DFT results

[DFT (r2SCAN)] rhombohedral BaCa3Mg8 in #160: reflectance dip wavelength = 460 nm, reflectance at the local minimum of the reflection spectrum = 51 %
[DFT (r2SCAN)] tetragonal MgPt2Ga in #139: reflectance dip wavelength = 510 nm, reflectance at the local minimum of the reflection spectrum = 44 %
[DFT (r2SCAN)] orthorhombic SrCaPtZn in #38: reflectance dip wavelength = 660 nm, reflectance at the local minimum of the reflection spectrum = 48 %
[DFT (r2SCAN)] ScHfSb in I4/mmm: reflectance dip wavelength = 490 nm, reflectance at the local minimum of the reflection spectrum = 34 %
[DFT (r2SCAN)] ScPt3 in P63/mmc: reflectance dip wavelength = 700 nm, reflectance at the local minimum of the reflection spectrum = 46 %
[DFT (r2SCAN)] monoclinic Mg3PtSn in #12: reflectance dip wavelength = 670 nm, reflectance at the local minimum of the reflection spectrum = 56 %
[DFT (r2SCAN)] L12 NbRu3: reflectance dip wavelength = 610 nm, reflectance at the local minimum of the reflection spectrum = 57 %
[DFT (r2SCAN)] orthorhombic SrNi2Ga5 in #71: reflectance dip wavelength = 420 nm, reflectance at the local minimum of the reflection spectrum = 46 %
[DFT (r2SCAN)] Ca2Zn5Sn in Cmcm: reflectance dip wavelength = 440 nm, reflectance at the local minimum of the reflection spectrum = 52 %
[DFT (r2SCAN)] monoclinic Ba3Zn2In3 in #12: reflectance dip wavelength = 470 nm, reflectance at the local minimum of the reflection spectrum = 44 %
[DFT (r2SCAN)] tetragonal YPt6Zn in #123: reflectance dip wavelength = 630 nm, reflectance at the local minimum of the reflection spectrum = 51 %
[DFT (r2SCAN)] tetragonal Sr2Cu4GeAs3 in #115: reflectance dip wavelength = 520 nm, reflectance at the local minimum of the reflection spectrum = 31 %
[DFT (r2SCAN)] hexagonal TmNiP in #194: reflectance dip wavelength = 390 nm, reflectance at the local minimum of the reflection spectrum = 27 %
[DFT (r2SCAN)] hexagonal HfTiCSe in #187: reflectance dip wavelength = 430 nm, reflectance at the local minimum of the reflection spectrum = 29 %
[DFT (r2SCAN)] LaZnGa in P63/mmc: reflectance dip wavelength = 510 nm, reflectance at the local minimum of the reflection spectrum = 46 %
[DFT (r2SCAN)] rhombohedral Pt3Se2 in #155: reflectance dip wavelength = 550 nm, reflectance at the local minimum of the reflection spectrum = 53 %
[r²SCAN+rVV10] rhombohedral platinum ditelluride in #166: reflectance dip wavelength = 690 nm, reflectance at the local minimum of the reflection spectrum = 46 %
[DFT (r2SCAN)] tetragonal Ba2Ga7Si in #115: reflectance dip wavelength = 520 nm, reflectance at the local minimum of the reflection spectrum = 58 %
[DFT (r2SCAN)] tetragonal SrPdCuGa2 in #119: reflectance dip wavelength = 680 nm, reflectance at the local minimum of the reflection spectrum = 66 %
[DFT (r2SCAN)] Sr2La3Si7 in P-62m: reflectance dip wavelength = 420 nm, reflectance at the local minimum of the reflection spectrum = 38 %
[DFT (r2SCAN)] orthorhombic Sc2IrCuIn4 in #38: reflectance dip wavelength = 480 nm, reflectance at the local minimum of the reflection spectrum = 48 %
[DFT (r2SCAN)] orthorhombic Y2Ag in #62: reflectance dip wavelength = 430 nm, reflectance at the local minimum of the reflection spectrum = 42 %
[DFT (r2SCAN)] tetragonal CaMg8Rh4 in #139: reflectance dip wavelength = 420 nm, reflectance at the local minimum of the reflection spectrum = 44 %
[DFT (r2SCAN)] tetragonal Ba2MgAl3Sn4 in #115: reflectance dip wavelength = 710 nm, reflectance at the local minimum of the reflection spectrum = 50 %